DFT results

## Sr4P2IBr in R-3m
r2SCAN+rVV10 shifted to the HSE06 gap results
refractive index at 589 nm (across c): 2.54
refractive index at 589 nm (along c): 2.48

## Bi4(P2S6)3 in P21/c, no. 14
r2SCAN+rVV10 shifted to the HSE06 gap results
refractive index at 589 nm (perpendicular to the ab plane): 2.85
refractive index at 589 nm (along b): 3.00
refractive index at 589 nm (along a): 3.08